Computed values

- amorphous In-Ga-Zn oxide (In:Ga:Zn = 5:1:6), O atom (bonded to 4 In; to 3 In without the defect; 3.01 Å from the defect) at interstitial H (charge -1; as H on metal; nearest metals In at 1.8 Å, In at 1.9 Å, In at 2.8 Å, Ga at 3.1 Å and In at 3.5 Å): HSE06 on r2SCAN geometries (remark: such values missed their lab check; a learned potential made the glass; usually not the lowest form at this charge; includes a lasting rearrangement of the glass) NQCC C_Q for ¹⁷O -2.96 MHz